formula & symmetry & case & functional & calculated band gap [eV] & lab value \\
\hline
TaMoCuPt & Pmmm, #47 & on the lattice of TaMoIrPt & DFT (LDA) & 0.00 & - \\
CaF2-type FeSi$_{2}$ & - & +2.4% biaxial strain in the (001) plane & hybrid DFT (HSE06) & 0.00 & unstrained FeSi2 (β, Cmce): band gap 0.85 eV (direct) \\